the static χ⁽²⁾, static, by perturbation theory run on Nb2CaSr3O9 in P-3c1 finished: maximum static nonlinear optical coefficient d over all directions for parallel polarisations = 0.00 pm/V, static powder SHG coefficient = 0.00 pm/V